Computed values

With rMS-RPBEl, we obtain for TaW3 (010) (Immm, orthorhombic) (6.7 Å film) (remark: doubtful) a density of states within about 0.2 eV of the Fermi level of 0.903 states/eV per atom.
With MS0, we obtain for a film with its surfaces parallel to the (10-10) planes of WTi2O6 (about 13 Å thick (on the ordered crystal's own axes)) a density of states within about 0.2 eV of the Fermi level of 0.500 states/eV per atom, a spin polarisation near the Fermi level of 10.49 % and a largest spin moment on one atom of 0.669 μB.